Zr2Au2In (space group P42/mnm) by r²SCAN+rVV10 => calculated band gap 0.00 eV
B7P2As3Sb2 (space group R3m), substitutional nitrogen impurity at the phosphorus site (site 1 of 2), 1 in 6 by GW (G0W0@r²SCAN) => calculated widest gap near the Fermi level 0.897 eV, calculated gap between filled and empty levels 0.897 eV
TaNb2, (001) film, about 10 Å thick, with Ni for the outermost Nb by SCAN+rVV10 (remark: doubtful: the cell isn't fully relaxed) => work function 4.77 eV
HfMn2(10-10) (space group P63/mmc), 4.2 Å film by PBEsol => density of states within about 0.2 eV of the Fermi level 1.274 states/eV per atom, spin polarisation near the Fermi level 14.48 %, largest spin moment on one atom 3.156 μB
L12 FePd3 (space group Pm-3m) by PBEsol => density of states within about 0.4 eV of the Fermi level 1.028 states/eV per atom, spin polarisation near the Fermi level -49.32 %, largest spin moment on one atom 3.329 μB; vs measured: ordered moment = 3 μB (for Fe, atomically ordered, neutron diffraction)
ordered NaCdAs0.75P0.25 (space group P-43m) by LC-ωPBE => calculated band gap 4.69 eV
La3BiO6 (space group R-3), substitutional bromine impurity at the oxygen site (site 2 of 2), 1 in 24 by PBEsol => substitution energy 2.69 eV
NaBaAgSnS4 (space group I-4), neutral Ba vacancy, 32-atom cell, from the pure elements by PET-OMat-S (machine-learned potential) => formation energy 5.38 eV
MgZnC2N4 (space group P2/m) by PET-OMat-S (machine-learned potential) => energy of mixing from MgCN2 and ZnCN2 in the R-3m structure 0.142 meV/atom
Cr2NiCN (space group Cmc21) by SevenNet-0 (machine-learned potential) => formation energy -0.22 eV per atom
Ba7Sr4Ca (space group P-3m1) by PET-MAD-S 1.6 (machine-learned potential) => formation energy 0.01 eV per atom
ordered Cs0.5Rb0.5ZnP(11-20) (space group P-3m1), 6.1 Å film by r²SCAN+D3(BJ)-ATM => surface energy 0.54 J/m²